Computed values

crystal & system & functional & remark & core-level C 1s binding-energy shift (relative to C bonded to 3 H and C in gaseous Al(iBu)3) [eV] \\
\hline
α-cristobalite SiO2(101) with 4.9 single silanols per nm² & C atom (bonded to 3 H and C; one of 6 alike) of intact adsorbed Al(iBu)3, coverage 0.61 per nm² & HSE06 ΔSCF on r²SCAN+rVV10 geometries & not checked against measurements & -0.51 \\